First-principles data

1. MgCdHg2Te4 [R3m], Zn substituting for Cd, 1 in 4: GGA-PBEsol substitution energy 0.1 eV
2. monoclinic Al8C2OS7 [#8]: r2SCAN meta-GGA calculated band gap 2.5 eV
3. tetragonal As2La2O2TiZn [#115]: SevenNet-l3i5 (machine-learned potential) volume 19 Å³ per atom
4. tetragonal Au14InZn [#123], neutral boron in an interstitial position, simulation box of 32 atoms: r2SCAN meta-GGA largest shift of a host atom 0.208 Å